Crystal & Space group & Case & Method & Electron affinity (EA) [eV] \\
\hline
(110) Ca2 Co1 O7 Si2 surface & P4̄2₁m & outermost layer Ca, subsurface 2 O, from the bulk band edges & r2SCAN+U & 1.48 \\
barium vanadium oxide (Ba₂V₂O₇) & P1̄ & (010) surface plane, outermost layer O, subsurface O, O, O and BaO, from the bulk band edges & r²SCAN & 3.43 \\
indium gallium nitride (In₃GaN₄) & Cm & (001) surface plane, outermost layer a half-occupied layer of In, subsurface N, from the bulk band edges & HSE & 4.31 \\
bismuth copper oxide (BiCuO₃) & Pnma & (001) surface plane, outermost layer Bi (out of Bi₂Cu₂), subsurface 2 O, O, BiCu₂ (out of Bi₂Cu₂) and O, from the bulk band edges & r²SCAN & 3.03 \\